Calculations on K2TeI4 (P4/mmm) with HSE yield a calculated energy gap of 1.62 eV.
Calculations on BaSnS2 (Cc) with r²SCAN+rVV10 yield a D_calc of 4.51 g cm⁻³, an energy relative to competing phases of 16 meV atom⁻¹ and an E_coh of 4.48 eV per atom. As measured, BaSnS2 (orthorhombic) has a density of 4.586 g/cm³ (experimental).